DFT results

compound & space group & theory & heat of formation [eV/atom] \\
\hline
C$_{10}$H$_{10}$AgBF$_{4}$N$_{4}$S & P2$_{1}$2$_{1}$2, no. 18 & r²SCAN+rVV10 & -0.51 \\
CdHgSe$_{2}$ & P$\bar{4}$m2, no. 115 & r²SCAN+rVV10 & -0.47 \\
GaLiNa$_{2}$Sb$_{2}$ & Ibam, no. 72 & r²SCAN+rVV10 & -0.53 \\
Y$_{3}$Ca$_{3}$Si$_{4}$ & Amm2, no. 38 & r²SCAN & -0.66 \\
InSeF & C2/m & r²SCAN+rVV10 & -1.60 \\
Zr2RhAs & Amm2 & r²SCAN & -1.01 \\
Cs2PdI2Br2 & Pmm2 & r²SCAN+rVV10 & -1.24 \\
Sc6Ga3Al & P21/m & r²SCAN & -0.50 \\
Ba$_{3}$P$_{6}$O$_{6}$N$_{8}$ & P$\bar{3}$, no. 147 & r²SCAN & -1.80 \\
WMnYNaO$_{6}$ & P2$_{1}$, no. 4 & r²SCAN+U & -2.70 \\
Sn$_{2}$Pd$_{3}$La & C2/m, no. 12 & r²SCAN & -0.78 \\
FeSnF6 & P-1 & r²SCAN+U & -2.68 \\
RhNi$_{2}$Sc$_{4}$ & R$\bar{3}$m, no. 166 & r²SCAN & -0.55 \\
In$_{2}$PdNi & P4/mmm, no. 123 & r²SCAN & -0.34 \\
K$_{2}$GeBr$_{2}$Cl$_{2}$ & I4/mmm, no. 139 & r²SCAN+rVV10 & -1.54 \\
Y3P2Te & P-3m1 & r²SCAN & -1.85 \\